Computed values

ordered Sr3Si0.5Ge0.5O in Pmn2_1, orthorhombic
functional: MACE-MPA-0 (machine-learned potential)
bulk modulus: 49 GPa

In2Ni in Fm-3m, cubic
functional: r2SCAN
bulk modulus: 92 GPa

Ag3I2ClBr6 in C2/m
functional: PET-OMAD-S (machine-learned potential)
bulk modulus: 20 GPa

K2TeI2Br2 in Fmmm
functional: PET-MAD-S 1.6 (machine-learned potential)
bulk modulus: 11 GPa

Sn2BeMgAs4 in I-4, tetragonal
functional: PBEsol
bulk modulus: 59 GPa

Pd5Au4Ag2 in P-1
functional: SevenNet-l3i5 (machine-learned potential)
bulk modulus: 137 GPa

ordered MgAl1.5Ga0.5O4 in R-3m, rhombohedral
functional: SG4
bulk modulus: 188 GPa

Y2Ag2TeS3 in Cm
functional: r2SCAN
bulk modulus: 65 GPa

AuNb2Ta3 in P4/mmm, tetragonal
functional: PBEsol
bulk modulus: 204 GPa

GaZn2La3 in Cmmm, orthorhombic
functional: PBEsol
bulk modulus: 53 GPa

ScPd2In7 in I4/mmm
functional: PBEsol
bulk modulus: 80 GPa

ordered LaIr2In0.5Ga1.5 in P-4m2, tetragonal
functional: HSE12s
bulk modulus: 141 GPa

Y2PTe in R-3m, rhombohedral
functional: PBEsol
bulk modulus: 79 GPa

Zn2PBr in I-42d, tetragonal
functional: AM05
bulk modulus: 46 GPa

ordered CdSiP1.5As0.5 in C2, monoclinic
functional: PBEsol
bulk modulus: 79 GPa

La6C2BiSb in Fm-3m
functional: MACE-MPA-0 (machine-learned potential)
bulk modulus: 55 GPa

In4Au3Ag5Mg2Ca2 in Cm, monoclinic
functional: PET-OMat-S (machine-learned potential)
bulk modulus: 53 GPa

HfRu6Zn in P-6m2
functional: PBEsol
bulk modulus: 256 GPa

ordered In0.6Ga0.4P in Imm2, orthorhombic
functional: PET-MAD-S 1.6 (machine-learned potential)
bulk modulus: 70 GPa

ScHI2 in R3m, rhombohedral
functional: r2SCAN+D3(BJ)
bulk modulus: 29 GPa

Ni4Pt3CoFe in Cm, monoclinic
functional: PET-OMat-S (machine-learned potential)
bulk modulus: 120 GPa

FeCd4OTe4 in I-4, tetragonal
functional: SevenNet-l3i5 (machine-learned potential)
bulk modulus: 35 GPa

MgCa5Se6 in P-62m, hexagonal
functional: PET-MAD-S 1.6 (machine-learned potential)
bulk modulus: 41 GPa

Zn6Te5S in P31m, trigonal
functional: PET-OMAD-S (machine-learned potential)
bulk modulus: 52 GPa

Al2S2Te in C2/m, monoclinic
functional: rev-vdW-DF2
bulk modulus: 30 GPa

Sc2Mo2C3 in C2/m
functional: PET-OMat-S (machine-learned potential)
bulk modulus: 165 GPa

Zn3PtPd3Sc2 in Cm, monoclinic
functional: PET-OMat-S (machine-learned potential)
bulk modulus: 121 GPa

Zr2ThO6 in C2/m, monoclinic
functional: SevenNet-0 (machine-learned potential)
bulk modulus: 125 GPa

Au3RbSe2 in P-3m1, trigonal
functional: SG4
bulk modulus: 13 GPa

ordered ZrTe0.5Se0.5 in Pmc2_1, orthorhombic
functional: r2SCAN
bulk modulus: 93 GPa

In3AgP2Te2 in P-4m2, tetragonal
functional: PET-MAD-S 1.6 (machine-learned potential)
bulk modulus: 52 GPa

Mo2Ti3Ta in P4/mmm, tetragonal
functional: PBEsol
bulk modulus: 162 GPa